First-principles data

alpha-zirconium (P63/mmc, hexagonal) by r2SCAN -> frequency of the lowest Γ-point optical mode (negative values denote imaginary frequencies) 89.16 cm^-1, phonon-limited basal-plane resistivity at 300 K 44.40 μΩ·cm, c-axis electron-phonon resistivity at 300 K 38.00 μΩ·cm, electron-phonon coupling constant λ 0.530, conduction-electron mean free path at 300 K 3.926 nm; vs expt.: resistivity 42.1 μΩ cm (hcp), resistivity 40 μΩ cm (hcp, 293 K), electron–phonon coupling constant 0.41 (empirical value)
stishovite (SiO2) (P42/mnm) by PBEsol -> frequency of the lowest Γ-point optical mode (negative values denote imaginary frequencies) 216.4 cm^-1